Simulation summary

Calculations on the dissociation of adsorbed NH3 into adsorbed NH2 and H on C2H5-precovered Ru(0001) (3.9 C2H5 per nm²) (1.02 nm² cell) with harmonic transition-state theory on RPBE//rev-vdW-DF2 yield a log10(k_f/s⁻¹) at 200 °C of 2.0, a log10(k_f/s⁻¹) at 300 °C of 4.0, a log10(k_f/s⁻¹) at 400 °C of 5.3, a log10 of the reverse rate constant in s⁻¹ at 300 °C, per site at unit coverages of 0.8 and a log10 of the reactive sticking coefficient at 300 °C, neglecting site blocking by the layer of -11.9.
Calculations on the reaction Al(CH3)(Cp)* → Al(CH3)* + (Cp)* on Al/Co-terminated CoAl(110) with harmonic transition-state theory on r2SCAN+rVV10//rev-vdW-DF2 (remark: the same calculation in rev-vdW-DF2 missed its lab check on barriers; an adsorbate's ring lies on the surface, and has nearly left its metal; the energy of spin polarization is rev-vdW-DF2's; the slab's lower magnetic state isn't used) yield a log10(k_f/s⁻¹) at 200 °C of 6.7, a log10(k_f/s⁻¹) at 300 °C of 7.9 and a log10(k_f/s⁻¹) at 400 °C of 8.7.